Simulation summary

Formula & Space group & Method & Remark & Result \\
\hline
V$_{2}$Mn$_{4}$Zn$_{3}$C$_{3}$ & C2/c, No. 15 & r²SCAN & - & magnetic moment per atom 0.0 Bohr magnetons per atom \\
Tl$_{6}$SeBr$_{2}$Cl$_{2}$ & C2/m, No. 12 & r2SCAN+rVV10 & - & hull distance 48 meV atom⁻¹; cohesive energy E$_{c}$ 2.90 eV per atom; density 7.22 g/cm^3; energy of formation including the spin-orbit interaction -0.785 eV per atom \\
Zr$_{8}$ZnC$_{4}$ & I4/m, No. 87 & r²SCAN & - & elastic stiffness constant C$_{11}$ 161 GPa; elastic stiffness constant C$_{12}$ 128 GPa; elastic stiffness constant C$_{13}$ 67.0 GPa; elastic stiffness constant C$_{33}$ 275 GPa; elastic stiffness constant C$_{44}$ 76.6 GPa; elastic stiffness constant C$_{66}$ 77.3 GPa \\
C$_{16}$H$_{28}$Cu$_{4}$I$_{4}$N$_{4}$O$_{2}$S$_{2}$ & P-1, No. 2 & r2SCAN+SOC & - & valence-band spin splitting 0.00 meV; spin-splitting parameter α of the valence band 0.00 eV Å; conduction band spin-splitting energy 0.00 meV; linear spin-splitting coefficient of the conduction band 0.00 eV Å \\
Ba5Pd6Ge6 & Im-3m & r²SCAN & - & mean Ba Bader volume 26.7 Å^3; mean Pd Bader volume 22.0 Å^3; mean Ge Bader volume 24.4 Å^3 \\
Sm$_{3}$Cu$_{4}$Ge$_{4}$ & Immm, No. 71 & r²SCAN & - & EFG tensor eigenvalue V$_{zz}$ for Cu -1.77 ×10²¹ V/m²; η$_{Q}$(Cu) 0.68; size of the Cu NMR quadrupolar coupling C$_{Q}$ 9.44 MHz; highest pure quadrupole resonance frequency of copper 5.07 MHz \\
rhombohedral Ce1 F6 Na2 Rb1 & #146 & r2SCAN+U & - & electron effective mass for density of states calculations 39 mₑ; N$_{c}$ at 300 K 6.1e+21 cm⁻³; splitting between the lowest CB and the next like-spin CB 0.00 eV; energy distance to the bottom of the conduction band of opposite spin 0.52 eV; hole density-of-states effective mass 36 mₑ; 300 K effective density of valence-band states N$_{V}$ 5.5e+21 cm⁻³ \\
SrAg$_{4}$In$_{4}$ & I4/m, No. 87 & r²SCAN & - & unscreened free-carrier plasma energy ħω_p 4.80 eV; lowest unscreened intraband plasma energy over electric-field directions 4.22 eV; lowest plasmon energy 10.65 eV; −ε$_{1}$/ε$_{2}$ at 633 nm 0.54; percentage of solar radiation absorbed by an opaque slab 28 %; VLT (10 nm film) 16 % \\
PrZnGa & P6$_{3}$/mmc, No. 194 & r²SCAN & - & EFG tensor eigenvalue V$_{zz}$ for Zn 8.22 ×10²¹ V/m²; η$_{Q}$(Zn) 0.00; size of the Zn NMR quadrupolar coupling C$_{Q}$ 24.3 MHz; highest pure quadrupole resonance frequency of zinc 7.28 MHz; EFG tensor eigenvalue V$_{zz}$ for Ga 2.81 ×10²¹ V/m²; η$_{Q}$(Ga) 0.00 \\
Rb3Ag2PdCl9 & P-3m1 & r2SCAN+rVV10 & - & number of 4p electrons per rubidium atom in filled states 6.0; band center ε_4p − E$_{F}$ of occupied Rb states -9.72 eV; number of 4d electrons per silver atom in filled states 9.6; band center ε_4d − E$_{F}$ of occupied Ag states -3.26 eV; number of 4d electrons per palladium atom in filled states 8.5; band center ε_4d − E$_{F}$ of occupied Pd states -3.36 eV \\
MgPd$_{4}$PtAs & P4/mmm, No. 123 & r²SCAN & - & elastic stiffness constant C$_{11}$ 221 GPa; elastic stiffness constant C$_{12}$ 137 GPa; elastic stiffness constant C$_{13}$ 124 GPa; elastic stiffness constant C$_{33}$ 233 GPa; elastic stiffness constant C$_{44}$ 70.7 GPa; elastic stiffness constant C$_{66}$ 84.3 GPa \\
LaTa$_{2}$N$_{4}$ & Cmcm, No. 63 & r²SCAN & metallic, and in good metals electrons carry most of the heat & bulk modulus divided by modulus of rigidity 1.69; v$_{l}$ 6.50 km s⁻¹; transverse sound velocity 3.74 km s⁻¹; average sound speed v$_{avg}$ 4.15 km s⁻¹; characteristic Debye temperature Θ 534 K; κ$_{min}$ 1.4 W m-1 K-1 \\
TlTa(PO$_{4}$)$_{2}$ & P-3m1, No. 164 & r2SCAN shifted to the HSE06 gap & - & zero-frequency electronic refractive index 1.76; optical dielectric constant 3.10; index of refraction at 589 nm 1.80; optical anisotropy Δn in the long-wavelength limit 0.010; birefringence (λ = 589 nm) 0.009; Abbe coefficient 32 \\
Mg$_{2}$Cu$_{3}$P & P6$_{3}$/mmc, No. 194 & r²SCAN & - & mean Mg Bader volume 5.9 Å^3; mean Cu Bader volume 16.7 Å^3; mean P Bader volume 21.2 Å^3 \\
K$_{2}$LiIrF$_{6}$ & Fm-3m, No. 225 & HSE06 & - & calculated smallest direct band-gap energy E$_{g}$,dir 4.60 eV; calculated E$_{g}$ (with SOC) 4.33 eV; calculated smallest same-k valence-to-conduction gap with SOC 4.33 eV \\
MnZn$_{2}$H$_{5}$ & Imm2, No. 44 & HSE06 & - & calculated energy band gap 2.5 eV \\